Simulation summary

Compound, System, Method, Remark, Total in-plane IR intensity per cell (both components added) [km/mol]
α-cristobalite SiO2(101) with 4.9 single silanols per nm², "band of the torsion of CH3 bonded to C (one mode per cell) at the reacting site after the step O-HfCl3* + tBuOH → O-HfCl2(OtBu)* + HCl (earlier: HfCl4 binds at O-H and loses Cl as HCl), 1.6 nm² cell", DFT (PBEsol), "not checked against measurements; the product may have lower forms; rough, from few k-points", 0.6